Task: estimate the LDA result for La3In (Fm-3m).
Answer: electronic density of states near the Fermi level (within about 0.4 eV) 1.730 states/eV per atom

Q: What does GGA-PBE give for hafnium incorporated on the zirconium sublattice in rocksalt zirconium mononitride (substitution level 1/16)?
A: The electronic density of states near the Fermi level (within about 0.4 eV) is 0.322 states/eV per atom.

Task: estimate the optB88-vdW result for a neutral Si vacancy in SiC (P63/mmc) (48-atom cell) (remark: doubtful).
Answer: electronic density of states near the Fermi level (within about 0.4 eV) 0.223 states/eV per atom

Q: What does r²SCAN give for Au substituting for Mg in MgY2C2 (P-6m2) (1 in 7) (remark: doubtful: the average over energy may be far from the value at the Fermi level itself, and can even change the other way)?
A: The electronic density of states near the Fermi level (within about 0.4 eV) is 0.265 states/eV per atom.

Task: estimate the GGA-PBEsol result for antifluorite diiridium phosphide.
Answer: electronic density of states near the Fermi level (within about 0.4 eV) 0.344 states/eV per atom

Task: estimate the LDA result for Bi substituting for Nb (next to 6 S) in NbSSe (P-6m2) (1 in 8).
Answer: electronic density of states near the Fermi level (within about 0.4 eV) 0.565 states/eV per atom

Q: What does LDA (VWN) give for LaCu2Ge2 (I4/mmm, #139)?
A: The electronic density of states near the Fermi level (within about 0.4 eV) is 0.271 states/eV per atom.

Q: What does GGA-PBE give for arsenic incorporated on the silicon sublattice (next to 2 Si and 8 Ta) in Ta3WSi2 (C2, #5) (25% As substitution) (remark: doubtful: the average over energy may be far from the value at the Fermi level itself, and can even change the other way)?
A: The electronic density of states near the Fermi level (within about 0.4 eV) is 0.646 states/eV per atom.

Task: estimate the PBE+rVV10L result for indium incorporated on the tin sublattice in AgSn2 (Fm-3m, #225) (substitution level 1/16) (remark: doubtful).
Answer: electronic density of states near the Fermi level (within about 0.4 eV) 0.485 states/eV per atom

Q: What does LDA give for a neutral O interstitial in HfNbC2 (R-3m) (28-atom cell)?
A: The electronic density of states near the Fermi level (within about 0.4 eV) is 0.258 states/eV per atom.

Q: What does r²SCAN give for WSnTe3Se (C2/m)?
A: The electronic density of states near the Fermi level (within about 0.4 eV) is 0.467 states/eV per atom.

Q: What does GFN1-xTB (tight binding) give for the neutral carbon vacancy in Si2CGe (P-4m2, #115) (32-atom host supercell)?
A: The electronic density of states near the Fermi level (within about 0.4 eV) is 0.265 states/eV per atom.